Computed values

crystal & symmetry & system & method & remark & result \\
\hline
amorphous InGaZnO4 (cooled at 270 K/ps) & - & In atom (with a share of the trapped electrons; neighbours O at 2.11, 2.15, 2.17 and 2.18 Å; nearest metal Ga at 3.03 Å; 1.98 Å from the defect) at an O vacancy (charge 0; the missing O was bonded to 2 In and 1 Ga; nearest metals Ga at 1.7 Å, In at 2.0 Å, In at 2.5 Å, Zn at 2.9 Å and In at 3.0 Å) & LAK ΔSCF on r²SCAN geometries & not checked against measurements; a learned potential made the glass & core-electron binding energy shift ΔCEBE of In 3d from the In mean in the defect-free film -0.32 eV \\
C substituting for N at the 180° domain wall on (11-20) in wurtzite AlN & - & defect in the -1 charge state, armchair inversion domain wall, 1 defect/107 Å² of wall & PBEsol on r²SCAN+rVV10 geometries & not checked against measurements; uncorrected for its images' field, which can attract the wall & defect–domain-wall binding energy (positive = attractive) -0.007 eV; abs(E_domain 1 − E_domain 2) of the defect 0.000 eV \\
tetragonal ordered Ge0.25Si0.75 & #115 & Cd substituting for Si (Cd(Si)), ordered alloy, Wyckoff position 2g with 2 Si and 2 Ge neighbors at an average distance of 2.38 Å & HSE06 & a further charge may be stable; this method missed its lab check & most positive stable charge state 0.00 e \\
reaction 2 Ni(iPr-dad)2(g) + SiCl4(g) + 2 H2(g) → Ni2Si(s) + 4 iPr-dad(g) + 4 HCl(g) & - & iPr-dad: 1,4-diisopropyl-1,4-diazabutadiene & ωB97M-V with measured sublimation enthalpies and rev-vdW-DF2's formation energy of the solid & this method missed its lab check & heat of reaction at 298 K (ΔH) 1.68 eV \\
the reaction SiHCl* → SiCl* + H* on Co/Si-terminated CoSi(100) & - & - & r²SCAN+rVV10//rev-vdW-DF2 & not checked against measurements; the slab's lower magnetic state isn't used & reaction energy at infinite separation of the adsorbed species 0.17 eV \\
reaction MnBr(CO)5(g) + e⁻ → MnBr(CO)4⁻(g) + CO⁺(g) + e⁻ & - & - & r²SCAN-D4//ωB97X-D3(BJ) & not checked against measurements & thermochemical reaction threshold ΔE(0 K) 12.52 eV \\
anatase TiO2 & - & (100) film at +1% biaxial strain, space group Imma, the ideal anatase cell's axes & PBEsol on r²SCAN+rVV10 geometries & not checked against measurements & average a-axis dynamical effective charge of titanium 6.66 e; average Born effective charge of Ti along the b axis 6.41 e; average Born effective charge of Ti along the c axis 5.72 e; average a-axis dynamical effective charge of oxygen -3.33 e; average Born effective charge of O along the b axis -3.21 e; average Born effective charge of O along the c axis -2.86 e \\
zero-bias MIM junction of FE Hf0.5Zr0.5O2(001) (Pca2_1) with Al(110) on both sides & - & 8 cation planes thick, ordered alloy, fcc Al strained to fit the film, abrupt single-domain model, polarization counted from cubic fluorite, at the interface that the polarization points toward & r²SCAN+rVV10 & not checked against measurements; the electrode is strained by up to 6.9%; an electrode reconstructed & distance along the interface normal from the film's last cations to the 1st electrode layer 2.15 Å; interface-plane rumpling on the electrode side 1.33 Å; Bader charge summed over the near half of the electrode, per interface area 2.76 e/nm²; ⟨q_Bader⟩ of the film's outermost O atoms -1.52 e; signed distance from the film's outermost cation plane to its outermost oxygen atom (outward positive) 1.32 Å \\
an O vacancy in amorphous In-Ga-Zn oxide (In:Ga:Zn = 2:3:1) & - & mean over sites, Fermi level at the conduction band minimum, against ½O2 & HSE06 & a learned potential made the glass; not checked against measurements; some of its traps are shallow in r2SCAN, and may ionise in a larger cell & E_f (q = 0) 3.46 eV \\
gallium(III) nitride & #186 & ordered alloy with indium at a site fraction x = 1/2 on the gallium sublattice, B4 (wurtzite) lattice, electrically neutral P3m1 cell of GaInN2, layered ordering with all-In (0001) planes, [-12-10] shear deformation on (10-10), all other stresses held at zero & r2SCAN & not checked against measurements; earlier instabilities weren't tested & theoretical shear strength at the first true-stress peak 12.3 GPa; shear strain (engineering) at peak stress 24.5 %; Δτ_ideal/τ_ideal(pure host) -40.3 % \\
gas-phase reaction SiHCl3 + HN(CH3)2 → SiHCl2N(CH3)2 + HCl & - & - & PW6B95-D3(BJ)//ωB97X-D3(BJ) & the same calculation in ωB97M-V missed its lab check on activation energies & H(TS) − H(separated reactants) at 298 K on the singlet (S = 0) surface 19.9 kJ mol⁻¹ \\
aluminum (110) surface & - & - & RPBE & - & work function Φ 3.91 eV \\